Lanthanum-site niobium (NbLa) in anti-ThCr2Si2-type La₂BiO₂ (1 in 10) was studied in mBEEF (remark: doubtful: it includes the strain energy of another functional's geometry), where its substitution energy E_sub equals 4.62 eV.
Within MS-PBEl, nitrogen-site boron (BN) (next to 1 Mo and 5 Ta) in Ta₃MoN₄ (tantalum molybdenum nitride) (space group P2/m) (1 in 16) (remark: doubtful: it includes the strain energy of another functional's geometry) is found to have a substitution energy E_sub of 1.45 eV.
Ta substituting for Sc in Sc2MoSi2 (space group P4/mbm) (1 in 12) was studied in PBEsol, where its substitution energy E_sub equals 0.14 eV.
Aluminum-site germanium (GeAl) in intermetallic RuAl₂ (space group I4/mmm) (1 in 32) was studied in PET-MAD-S 1.6 (machine-learned potential), where its substitution energy E_sub equals 1.09 eV.
Antimony-site selenium (SeSb) in In₇As₅Sb₂ (space group C2/m) (1 in 4) was studied in rev-vdW-DF2 (remark: doubtful: it includes the strain energy of another functional's geometry), where its substitution energy E_sub equals -1.29 eV.
Within optB88-vdW, silicon-site lead (PbSi) in Ba₂Pt₅Si (barium platinum silicide) (space group I4mm) (1 in 4) (remark: doubtful: it includes the strain energy of another functional's geometry) is found to have a substitution energy E_sub of 1.82 eV.
Within r2SCAN, scandium-site lanthanum (LaSc) in intermetallic ScRh₄ (space group C2/m) (1 in 6) is found to have a substitution energy E_sub of 1.70 eV.
Cd substituting for Ag in AgCu2MnSe4 (space group I-42m) (1 in 4) was studied in PBEsol, where its substitution energy E_sub equals -0.98 eV.
Cu substituting for Pt in YPtPdIn (space group F-43m) (1 in 8) was studied in HSE06, where its substitution energy E_sub equals 1.56 eV.
As substituting for Se in CaCu2Sb2O4Se2 (space group P-1) (1 in 8) was studied in r2SCAN (remark: doubtful: it includes the strain energy of another functional's geometry), where its substitution energy E_sub equals 0.98 eV.
Within r2SCAN+SOC, selenium-site tellurium (TeSe) (next to 2 Sc and 4 Y) in YScSe₂ (yttrium scandium selenide) (space group P4/mmm) (1 in 16) (remark: doubtful: it includes the strain energy of another functional's geometry) is found to have a substitution energy E_sub of 1.37 eV.
Sc substituting for Mg in MgMo3S4 (space group P-1) (1 in 4) was studied in r2SCAN, where its substitution energy E_sub equals -0.49 eV.
Oxygen-site fluorine (FO) (site 1 of 4) in CdSn₃O₄ (cadmium tin oxide) (space group P2₁/m) (1 in 16) was studied in r2SCAN+D3(BJ), where its substitution energy E_sub equals -1.26 eV.
Boron-site oxygen (OB) (site 1 of 3) in yttrium tetraboride (space group P4/mbm) (1 in 32) was studied in BEEF-vdW (remark: doubtful: it includes the strain energy of another functional's geometry), where its substitution energy E_sub equals 1.18 eV.
Tantalum-site platinum (PtTa) (site 1 of 3) in pentatantalum trisilicide (space group Fmmm) (1 in 20) was studied in HSE06, where its substitution energy E_sub equals 0.75 eV.
Iridium-site indium (InIr) in Ca₄IrO₆ (calcium iridium oxide) (space group R3̄c) (1 in 4) was studied in PBEsol, where its substitution energy E_sub equals -1.02 eV.
Within LDA, silicon-site arsenic (AsSi) in cubic strontium disilicide (1 in 16) (remark: doubtful: it includes the strain energy of another functional's geometry) is found to have a substitution energy E_sub of -0.09 eV.
Germanium-site silicon (SiGe) in β-molybdenum digermanide (space group I4/mmm) (1 in 18) was studied in HSE06, where its substitution energy E_sub equals -0.44 eV.
Platinum-site zinc (ZnPt) in intermetallic WRhPtNi (space group I4̄m2) (1 in 8) was studied in AM05 (remark: doubtful: it includes the strain energy of another functional's geometry), where its substitution energy E_sub equals 0.90 eV.
Within r2SCAN, manganese-site gallium (Ga(Mn)) in a sheet of VMn₃Te₈ (vanadium manganese telluride) (1 in 9) is found to have a substitution energy E_sub of 1.03 eV.
Within r2SCAN, Nb substituting for Ti in TiMoMn4 (space group F-43m) (1 in 4) is found to have a substitution energy E_sub of 0.34 eV.
Within PBEsol, platinum-site gallium (GaPt) in intermetallic Pt₂Cu₃ (space group P4₂/m) (1 in 12) is found to have a substitution energy E_sub of -0.98 eV.
Within LDA, tin-site germanium (GeSn) in intermetallic Ca₃ZnAl₃Sn₂ (space group P31m) (1 in 12) (remark: doubtful: it includes the strain energy of another functional's geometry) is found to have a substitution energy E_sub of -0.12 eV.
Cobalt-site gold (AuCo) (next to 4 Co and 4 Ir) in intermetallic IrCo₂Ga (space group F4̄3m) (1 in 16) was studied in PET-OMat-S (machine-learned potential), where its substitution energy E_sub equals 0.87 eV.